Calculated properties

Q: What does r2SCAN give for Ta at the Sc position (Ta_Sc) (8-fold site) in rhombohedral AgGa2Sc4Zn (R-3m) (1/16 substitution)?
A: The ΔE_sub is 1.74 eV.

Q: What does rVV10 give for a two-dimensional crystal of monoclinic S4TeZr (P2/m) (layer count 3)?
A: The cleavage energy E_cl is 0.38 J m⁻².

Q: What does HSE06 give for Al substituting for Ni in LaNiSb2 (P4/nmm) (12.5% Al)?
A: The density of states within about 0.4 eV of the Fermi energy is 0.373 states/eV per atom.

Q: What does PBEsol give for orthorhombic Mo2NbTa2W2 (Amm2)?
A: The B_0 is 255 GPa.

Q: What does PBEsol give for the (10-10) surface of CeSn (P63/mmc) (11.3 Å film) (remark: doubtful)?
A: The density of states within about 0.2 eV of the Fermi energy is 6.851 states/eV per atom.

Q: What does r2SCAN give for Mg3Cd3SSe5 (Cm)?
A: The B_0 is 52 GPa.

Q: What does WC give for a neutral Y-on-Te antisite in CaYTeSe (R3m) (28-atom cell, from the pure elements) (remark: doubtful: it includes the strain energy of another functional's geometry)?
A: The formation enthalpy is 6.13 eV.

Task: estimate the AM05 result for a neutral vacancy on the Ge sublattice (V_Ge) (next to 1 Ni, 3 Pt and 6 Ti) in orthorhombic Ge4NiPt3Ti4 (Amm2) (24 atoms per supercell).
Answer: net spin magnetisation per cell 0.008 Bohr magnetons and highest spin moment of any atom 0.002 Bohr magnetons

Task: estimate the PBEsol result for a neutral vacancy on the Zn sublattice (V_Zn) in tetragonal FeGa2Ir4Zn (P4/mmm) (32 atoms per supercell).
Answer: density of states within about 0.4 eV of the Fermi energy 0.426 states/eV per atom, spin polarization near E_F 9.97 %, net spin magnetisation per cell 16.29 Bohr magnetons and highest spin moment of any atom 3.154 Bohr magnetons

Q: What does rVV10 give for a two-dimensional crystal of orthorhombic S4SnTe (Pmn2_1) (layer count 3)?
A: The E_vac − E_CBM is 5.57 eV.

Task: estimate the r2SCAN result for the (101) surface of Zr5Ga3 (I4/mcm) (11.9 Å film).
Answer: electron work function 3.65 eV

Task: estimate the PET-MAD-S 1.6 (machine-learned potential) result for the (0001) surface plane of rhombohedral HfNb2Ta2 (R-3m) (9.5 Å slab).
Answer: surface energy per unit area 2.77 J m⁻²

Task: estimate the HISS result for a (100)-oriented slab of GaPd2Y (t ≈ 7 Å, outermost Ga atoms replaced with Al).
Answer: electron work function 4.28 eV

Task: estimate the r2SCAN result for the neutral Ni self-interstitial (Ni_i) in trigonal Al3CuNiPdY3 (P3) (27 atoms per supercell).
Answer: largest atomic shift in the host crystal 0.418 Å

Q: What does r2SCAN+SOC give for the (010) surface plane of orthorhombic HfPd4Pt3 (Immm) (4.0 Å slab) (remark: doubtful: it includes the strain energy of another functional's geometry)?
A: The surface energy per unit area is 1.99 J m⁻².

Task: estimate the HSE06 result for trigonal AlO3Sn (P-31m).
Answer: average volume per atom 13.7 Å³/atom

Q: What does PET-OMAD-S (machine-learned potential) give for monoclinic Au2Cu2Pd (C2/m)?
A: The formation energy from the elements is -0.08 eV/atom.

Q: What does PET-OMAD-S (machine-learned potential) give for Ta substituting for Rh in CsCl-type RhIn (Pm-3m) (1 in 16)?
A: The ΔE_sub is 2.31 eV.

Q: What does HSE06 give for the (100) surface of Fr2AgAuCl6 (I4/mmm) (10.9 Å film)?
A: The surface energy per unit area is 0.09 J m⁻².

Task: estimate the PBEsol result for the (11-20) surface plane of rhombohedral ordered Cd0.2Zn0.8Se0.2Te0.8 (R3m) (8.6 Å slab).
Answer: IP 5.30 eV

Q: What does HSE06 give for monoclinic Mg3SeTe2 (Cc) (remark: doubtful)?
A: The hole effective mass (harmonic mean over directions) is 0.612 m₀.

Q: What does PBEsol give for a neutral Ni interstitial in CaNiCu4 (P-6m2) (36-atom cell, from the pure elements)?
A: The formation enthalpy is 1.47 eV.

Task: estimate the r2SCAN result for Bi at the Ge position (Bi_Ge) (4-fold site) in tetragonal germanium nitride (I4_1/amd) (1/12 substitution) (remark: doubtful).
Answer: net spin magnetisation per cell 0.206 Bohr magnetons and highest spin moment of any atom 0.036 Bohr magnetons

Q: What does r2SCAN give for the (100) surface plane of monoclinic F6SrTe (C2/m) (13.4 Å slab)?
A: The IP is 7.18 eV.

Q: What does PET-OMAD-S (machine-learned potential) give for monoclinic Mo3S5SeTaTe2 (Cm) (remark: doubtful: it includes the strain energy of another functional's geometry)?
A: The formation energy from the elements is -0.80 eV/atom.

Q: What does r2SCAN give for the (010) surface plane of orthorhombic Ca2SrTe3 (Immm) (16.1 Å slab)?
A: The surface energy per unit area is 0.33 J m⁻².

Task: estimate the HSE06 result for a neutral vacancy on the Sc sublattice (V_Sc) in trigonal Cu4Sc3Sn2 (P31m) (27-atom host supercell, chemical potentials taken from the elemental phases) (remark: doubtful: it includes the strain energy of another functional's geometry).
Answer: formation enthalpy 2.54 eV

Q: What does LDA give for a neutral Mo-on-Hf antisite defect (Mo_Hf) (8-fold site) in tetragonal Hf4MoPd3 (P4/mmm) (32 atoms per supercell)?
A: The density of states within about 0.4 eV of the Fermi energy is 0.866 states/eV per atom.

Q: What does HSE06 give for tetragonal Ga9ScY2 (P4/mmm)?
A: The density of states within about 0.4 eV of the Fermi energy is 0.330 states/eV per atom.

Q: What does r2SCAN+SOC give for the (100) surface plane of tetragonal Au2InZn2 (P4/mbm) (11.7 Å slab)?
A: The density of states within about 0.2 eV of the Fermi energy is 0.304 states/eV per atom.

Task: estimate the MACE-MPA-0 (machine-learned potential) result for the (10-11) surface of Y2Hf2Ir3 (R-3m) (3.9 Å film).
Answer: surface energy per unit area 1.43 J m⁻²

Task: estimate the vdW-DF2 result for Ge substituting for Sn in Au2AgIn2Sn (P-4m2) (1 in 4).
Answer: density of states within about 0.4 eV of the Fermi energy 0.354 states/eV per atom